Calculated properties

At the optB86b-vdW level, an antiparallel bilayer of CdI2-type ZnBr2 on ZrSe2 sliding from AbC AcB to AbC BaC stacking (sites lettered from the bottom, anions in capitals, strained to a common lattice) (remark: not checked against measurements) shows a lattice constant a of 3.751 Å, a change in the electrostatic potential discontinuity, top-side minus bottom-side vacuum of -81.2 mV and a half the magnitude of the change in 2D out-of-plane polarization on switching of 0.360 pC/m. At the DFT-LDA level, a bilayer of H-WSeTe (Se-W-Te from the bottom) on H-WSeTe (Te-W-Se from the bottom) sliding from AbA BcB to AbA CaC stacking (sites lettered from the bottom, anions in capitals) (remark: not checked against measurements) shows a fixed lattice constant (a = a_monolayer) of 3.363 Å, a change in the electrostatic potential discontinuity, top-side minus bottom-side vacuum of 184.3 mV, a half the magnitude of the change in 2D out-of-plane polarization on switching of 0.816 pC/m, an interlayer sliding barrier of 22.44 meV per unit cell, a sliding energy barrier per unit area of 2.291 meV/Å^2 and a maximum shear stress along the interlayer sliding path of 604 MPa. According to r2SCAN+rVV10, an antiparallel bilayer of Bi2Te3 sliding from AbCaB CbAcB to AbCaB AcBaC stacking (sites lettered from the bottom, anions in capitals) has a fixed lattice constant (a = a_monolayer) of 4.370 Å. According to DFT-LDA, a sliding vdW heterobilayer (top layer MgBr2, bottom layer ZrSe2, 0° twist, initial stacking AbC AbC, final stacking AbC BcA) (sites lettered from the bottom, anions in capitals, strained to a common lattice) (remark: not checked against measurements) has a lattice constant a of 3.726 Å, a change in the electrostatic potential discontinuity, top-side minus bottom-side vacuum of -87.2 mV, a half the magnitude of the change in 2D out-of-plane polarization on switching of 0.386 pC/m, a sliding energy barrier from AbC AbC stacking of 20.94 meV per unit cell, an areal sliding energy barrier out of AbC AbC stacking of 1.741 meV/Å^2 and a sliding barrier relative to AbC BcA stacking of 4.95 meV per unit cell. According to r2SCAN+rVV10, a bilayer of MoSSe (S-Mo-Se from the bottom) on MoSSe (Se-Mo-S from the bottom) sliding from AbA BcB to AbA CaC stacking (under a vertical pressure of 2 GPa, sites lettered from the bottom, anions in capitals) (remark: not checked against measurements) has a fixed lattice constant (a = a_monolayer) of 3.236 Å, an absolute electrostatic potential step across an isolated MoSSe layer on this lattice of 0.741 V, a change in the electrostatic potential discontinuity, top-side minus bottom-side vacuum of 192.1 mV, a half the magnitude of the change in 2D out-of-plane polarization on switching of 0.851 pC/m, an interlayer sliding barrier of 27.50 meV per unit cell and a sliding energy barrier per unit area of 3.034 meV/Å^2. According to optB86b-vdW, a 5-layer stack of InSe in AbbA BccB CaaC AbbA CaaC stacking (sites lettered from the bottom, anions in capitals) (remark: not checked against measurements) has a fixed lattice constant (a = a_monolayer) of 4.022 Å, an out-of-plane potential difference (top minus bottom, in vacuum) of -11.8 mV and a vertical electric polarisation P_2D (upwards taken as positive) of -0.104 pC/m. At the rev-vdW-DF2 level, the ZrSSe-on-ZrSe2 bilayer, with the ZrSSe layer ordered S-Zr-Se upward, going from AbC AcB to AbC BaC stacking by sliding (sites lettered from the bottom, anions in capitals, strained to a common lattice) (remark: not checked against measurements) shows a lattice constant a of 3.740 Å, a change in the electrostatic potential discontinuity, top-side minus bottom-side vacuum of -97.5 mV and a half the magnitude of the change in 2D out-of-plane polarization on switching of 0.432 pC/m. According to r2SCAN+rVV10, a bilayer of GaSe-type GaInS2 (S-Ga-In-S from the bottom) on GaSe-type GaInS2 (S-In-Ga-S from the bottom) sliding from AbbA BaaB to AbbA CbbC stacking (sites lettered from the bottom, anions in capitals) (remark: not checked against measurements) has a fixed lattice constant (a = a_monolayer) of 3.709 Å, a magnitude of the electrostatic potential step across a lone GaSe-type GaInS2 layer on this lattice of 0.405 V, an interlayer binding energy (in AbbA BaaB stacking) of 15.10 meV/Å², an energy barrier to sliding out of AbbA BaaB stacking of 17.26 meV per unit cell, a sliding barrier per area (out of AbbA BaaB stacking) of 1.448 meV/Å² and a barrier to slide out of AbbA CbbC stacking of 15.75 meV per unit cell. At the r2SCAN+rVV10 level, monolayer Ga2SSe2 in the α-In2Se3 structure with atomic sequence S–Ga–Se–Ga–Se from bottom to top (relaxed from a polar start, fourfold metal below and sixfold above) shows a lattice constant a of 3.709 Å. At the optB86b-vdW level, In2S3 bilayer of the α-In2Se3 type, fourfold side down over fourfold side up, going from AcBbA BcCaB to AcBbA CaAbC stacking by sliding (under a vertical pressure of 4 GPa, sites lettered from the bottom, anions in capitals) (remark: not checked against measurements; a layer's own planes slip at some shifts, so it may keep its form only by symmetry) shows a fixed lattice constant (a = a_monolayer) of 3.882 Å, a change in the electrostatic potential discontinuity, top-side minus bottom-side vacuum of -42.9 mV and a half the magnitude of the change in 2D out-of-plane polarization on switching of 0.190 pC/m. According to rev-vdW-DF2, a bilayer of WSiGeN4 (N-Si-N-W-N-Ge-N from the bottom) on MoSi2N4 sliding from AbBcBbA BcCaCcB to AbBcBbA CaAbAaC stacking (sites lettered from the bottom, anions in capitals, strained to a common lattice) (remark: not checked against measurements) has a lattice constant a of 2.930 Å, a change in the electrostatic potential discontinuity, top-side minus bottom-side vacuum of -302.3 mV, a half the magnitude of the change in 2D out-of-plane polarization on switching of 1.338 pC/m and a peak interlayer shear stress (out of AbBcBbA CaAbAaC stacking) of 488 MPa. At the r2SCAN+rVV10 level, an antiparallel bilayer of H-WTe2 on HfS2 sliding from AbC AcA to AbC BaB stacking (sites lettered from the bottom, anions in capitals, strained to a common lattice) (remark: not checked against measurements) shows a lattice constant a of 3.582 Å, an in-plane biaxial strain of the HfS2 layer of -1.23 % and a biaxial strain of the H-WTe2 layer of 1.18 %. At the rev-vdW-DF2 level, an antiparallel bilayer of CdI2-type ZnBr2 on ZrS2 sliding from AbC AcB to AbC BaC stacking (sites lettered from the bottom, anions in capitals, strained to a common lattice) (remark: not checked against measurements) shows a lattice constant a of 3.691 Å, a change in the electrostatic potential discontinuity, top-side minus bottom-side vacuum of -48.7 mV and a half the magnitude of the change in 2D out-of-plane polarization on switching of 0.216 pC/m. At the optB86b-vdW level, GaS 4-layer slab, AbbA/BccB/CaaC/BccB stacking (sites lettered from the bottom, anions in capitals) (remark: not checked against measurements) shows a fixed lattice constant (a = a_monolayer) of 3.592 Å, an out-of-plane potential difference (top minus bottom, in vacuum) of -16.0 mV and a vertical electric polarisation P_2D (upwards taken as positive) of -0.142 pC/m. At the r2SCAN+rVV10 level, a CuInP2S6-type monolayer of CuInP2Se6 (at +4% biaxial strain, relaxed from a polar start, dipole pointing up) (remark: not checked against measurements) shows a lattice constant a of 6.672 Å, a thickness t between the top and bottom planes of atoms of 3.46 Å, a vertical electric polarisation P_2D (upwards taken as positive) of 3.33 pC/m, a voltage of the top-side vacuum with respect to the bottom-side vacuum of 0.376 V and a mean in-plane 2D stress, positive for tension of 2.69 N/m. According to DFT-LDA, a 6-layer WS2 film with stacking AbA BcB AbA CaC BcB CaC, lettered from the bottom (sites lettered from the bottom, anions in capitals) (remark: not checked against measurements) has a fixed lattice constant (a = a_monolayer) of 3.131 Å, an out-of-plane potential difference (top minus bottom, in vacuum) of 76.2 mV and a vertical electric polarisation P_2D (upwards taken as positive) of 0.675 pC/m.